Computed values

Formula	Space group	Case	Method	Remark	ΔE_rxn per atom removed (overall reaction) [eV]
bulk solid Al₂O₃	R-3c	etch reaction 1/2 Al2O3(s) + 3 Hacac(g) → Al(acac)3(g) + 1.5 H2O(g)	RPBE//r2SCAN+rVV10	only r2SCAN+rVV10 has a lab check's verdict	-0.36
HfF₄ surface with (100) orientation	-	reaction Hf* + 4 F* + 4 HI(g) → Hf vacancy + HfI4(g) + 4 HF(g) at a top Hf atom (originally bonded to 6 F), simulation cell with a 1.52 nm² cross-section parallel to the surface	r2SCAN+rVV10	this method missed its lab check on which materials etch	4.95